Simulation summary

r²SCAN gives the 193Ir Mössbauer spectrum of Hf6IrSn2 (space group P-62m) a nuclear quadrupole splitting of Ir of 7.18 mm/s, an EFG V$_{zz}$ (Ir) of 46.6 ×10²¹ V/m² and an EFG asymmetry (Ir) of 0.00.

r2SCAN with HSE06 band edges predicts that a chlorine-on-oxygen substitution in tetragonal Ca1 Cu2 O4 (space group I4$_{1}$/a, no. 88) (in equilibrium with the competing phases the host would decompose into) (remark: further charges may be stable) has a defect formation energy ΔH$_{D}$,q (q = +1, E$_{F}$ = E$_{V}$) of 0.56 eV.

r²SCAN gives orthorhombic Al1 Ga2 Hf3 Ir2 Ni1 (space group Amm2, no. 38) an EFG V$_{zz}$ (Ir) of 42.8 ×10²¹ V/m² and an EFG asymmetry (Ir) of 0.20.

r²SCAN predicts that hexagonal Ba3 Ir2 Li1 O9 (space group P6$_{3}$/mmc, no. 194) has an Ir quadrupolar coupling constant C$_{Q}$ (absolute value) of 275 MHz and a highest Ir NQR frequency of 139 MHz.